Simulation summary

[r²SCAN] Ba4Ta2O9 (P63/m): mean Bader charge (Ba) = 1.60 e, mean Bader charge (Ta) = 2.91 e, mean Bader charge (O) = -1.36 e
[r²SCAN] Cs₂NaC₆N₉ (P6₃/m): mean Bader charge (Cs) = 0.91 e, mean Bader charge (Na) = 0.89 e, mean Bader charge (C) = 1.74 e, mean Bader charge (N) = -1.46 e
[r²SCAN+rVV10] CdBrCl (P3m1): mean Bader charge (Cd) = 1.15 e, mean Bader charge (Br) = -0.53 e, mean Bader charge (Cl) = -0.62 e
[r²SCAN+U+rVV10] Cr(NH₃)F₃ (Aem2): mean Bader charge (Cr) = 2.04 e, mean Bader charge (N) = -1.21 e, mean Bader charge (H) = 0.46 e, mean Bader charge (F) = -0.74 e
[r²SCAN] Ti5Ir6Cu (Immm): mean Bader charge (Ti) = 1.59 e, mean Bader charge (Ir) = -1.34 e, mean Bader charge (Cu) = 0.09 e
[r²SCAN+rVV10] La₆Te₃SeS₂ (C2/m): mean Bader charge (La) = 1.50 e, mean Bader charge (Te) = -1.37 e, mean Bader charge (Se) = -1.56 e, mean Bader charge (S) = -1.66 e
[r²SCAN] La₃Pd₃Pt (Imm2): mean Bader charge (La) = 1.49 e, mean Bader charge (Pd) = -1.07 e, mean Bader charge (Pt) = -1.27 e
[r²SCAN] ScWC₂ (R3̄m): mean Bader charge (Sc) = 1.71 e, mean Bader charge (W) = 1.80 e, mean Bader charge (C) = -1.76 e
[r²SCAN] V₄AlC₂P (P6̄m2): mean Bader charge (V) = 1.20 e, mean Bader charge (Al) = -0.26 e, mean Bader charge (C) = -1.75 e, mean Bader charge (P) = -1.06 e
[r²SCAN] CuZnSe₂ (Pmn2₁): mean Bader charge (Cu) = 0.51 e, mean Bader charge (Zn) = 0.81 e, mean Bader charge (Se) = -0.66 e
[r²SCAN+rVV10] C₆H₁₁I₃N₂ (P1̄): mean Bader charge (C) = 0.42 e, mean Bader charge (H) = 0.08 e, mean Bader charge (N) = -1.34 e, mean Bader charge (I) = -0.25 e
[r²SCAN+rVV10] antimony selenobromide (SbSeBr) (Pnma): mean Bader charge (Sb) = 1.14 e, mean Bader charge (Se) = -0.59 e, mean Bader charge (Br) = -0.55 e
[r²SCAN] CaRh₂PdGa₄ (R3̄m): mean Bader charge (Ca) = 1.39 e, mean Bader charge (Rh) = -0.89 e, mean Bader charge (Pd) = -0.51 e, mean Bader charge (Ga) = 0.23 e
[r²SCAN] MgCr6P4 (P-6m2): mean Bader charge (Mg) = 1.65 e, mean Bader charge (Cr) = 0.76 e, mean Bader charge (P) = -1.55 e
[r²SCAN] YScZr₂Sb₂ (I4mm): mean Bader charge (Y) = 1.52 e, mean Bader charge (Sc) = 1.41 e, mean Bader charge (Zr) = 0.55 e, mean Bader charge (Sb) = -2.01 e
[r²SCAN+rVV10] scandium oxyfluoride (ScOF) (Pmmn): mean Bader charge (Sc) = 2.15 e, mean Bader charge (O) = -1.35 e, mean Bader charge (F) = -0.81 e
[r²SCAN] TlSbB₂O₆ (Cc): mean Bader charge (Tl) = 0.84 e, mean Bader charge (Sb) = 3.20 e, mean Bader charge (B) = 2.42 e, mean Bader charge (O) = -1.48 e
[r²SCAN] MgAgGa (P6̄m2): mean Bader charge (Mg) = 1.59 e, mean Bader charge (Ag) = -0.97 e, mean Bader charge (Ga) = -0.62 e
[r²SCAN] V2Co2GaSb (I-42d): mean Bader charge (V) = 1.09 e, mean Bader charge (Co) = -0.95 e, mean Bader charge (Ga) = -0.03 e, mean Bader charge (Sb) = -0.25 e
[r²SCAN+rVV10] AlPSe₄ (C2/c): mean Bader charge (Al) = 2.24 e, mean Bader charge (P) = 0.51 e, mean Bader charge (Se) = -0.69 e
[r²SCAN+rVV10] Tl₂(OH)Br (P2₁/m): mean Bader charge (Tl) = 0.67 e, mean Bader charge (O) = -1.23 e, mean Bader charge (H) = 0.54 e, mean Bader charge (Br) = -0.66 e
[r²SCAN] TiNbIn (C2/m): mean Bader charge (Ti) = 0.86 e, mean Bader charge (Nb) = -0.18 e, mean Bader charge (In) = -0.68 e
[r²SCAN+rVV10] C₁₄H₁₂BrClN₂O₄ (P2₁): mean Bader charge (C) = 0.37 e, mean Bader charge (H) = 0.11 e, mean Bader charge (O) = -1.09 e, mean Bader charge (N) = -0.93 e, mean Bader charge (Br) = -0.09 e, mean Bader charge (Cl) = -0.28 e
[r²SCAN+rVV10] iodine monochloride (ICl) (P2₁/c): mean Bader charge (I) = 0.41 e, mean Bader charge (Cl) = -0.41 e